Crystal, Space group, Case, Functional, Remark, Result
PbSbO2Cl, Cmcm, "Cu substitutional on Pb, 1 in 6", r2SCAN, -, total spin moment m_s of the cell 1 μ_B; largest local magnetic moment (spin contribution) 0.650 μ_B
GaInO3, R32, "Mg substitutional on In, 1 in 8", PBEsol, "doubtful: the moment doesn't fit the electron count, so bands are partly filled on this k-mesh", total spin moment m_s of the cell 0.856 μ_B; largest local magnetic moment (spin contribution) 0.048 μ_B
MgZnSSe, Pmm2, "Cu substitutional on Zn, 1 in 8", PBE, doubtful, total spin moment m_s of the cell 0.997 μ_B; largest local magnetic moment (spin contribution) 0.321 μ_B
calcium sulfide (CaS), I4/mmm, "neutral Ca vacancy, under -1.5% of biaxial strain in the (001) plane, 32-atom cell", PBE, "doubtful: the moment doesn't fit the electron count, so bands are partly filled on this k-mesh", total spin moment m_s of the cell 1.477 μ_B; largest local magnetic moment (spin contribution) 0.106 μ_B
ordered Si0.5Ge2.5N4, Pm, "neutral Ge vacancy (site 3 of 5), 28-atom cell", r2SCAN, -, total spin moment m_s of the cell 4 μ_B
WMoS2Se2, P-6m2, "Sb substitutional on W, 1 in 4", LDA, doubtful, total spin moment m_s of the cell 0.000 μ_B; largest local magnetic moment (spin contribution) 0.000 μ_B
Cs2HgS2, P21/c, "Ag substituting for Hg, 1 in 6", PBEsol, -, total spin moment m_s of the cell 1.001 μ_B; largest local magnetic moment (spin contribution) 0.200 μ_B
ordered Mg0.5Zn0.5O, P3m1, "Mn substitutional on Zn (site 3 of 3), 11.1% Mn", LDA, -, total spin moment m_s of the cell 5 μ_B; largest local magnetic moment (spin contribution) 4.399 μ_B
Al2B3N5, R3m, "Si substitutional on Al (site 2 of 2), 1 in 8", PBEsol, doubtful, total spin moment m_s of the cell 0.455 μ_B; largest local magnetic moment (spin contribution) 0.006 μ_B
Ge2Si5, Cm, "neutral Ge vacancy (site 3 of 4), 42-atom cell", LDA, -, total spin moment m_s of the cell 0.000 μ_B; largest local magnetic moment (spin contribution) 0.000 μ_B
zirconia (ZrO2), Ccce, "F substitutional on O, under +1.5% of biaxial strain in the (110) plane, 25% F", LDA, doubtful, total spin moment m_s of the cell 0.000 μ_B; largest local magnetic moment (spin contribution) 0.000 μ_B
In2GaAlO6, P-6m2, "Zn substitutional on Al, 1 in 4", WC, "doubtful: a missing or small moment may come from starting with too little spin, or none", total spin moment m_s of the cell 0.000 μ_B; largest local magnetic moment (spin contribution) 0.000 μ_B